First-principles data

We ran PBEsol on InSbV₂O₈ [P2, no. 3] (on the lattice of BiSbV2O8) and found that its lowest zone-center optical phonon frequency (negative if imaginary) is -64.73 1/cm.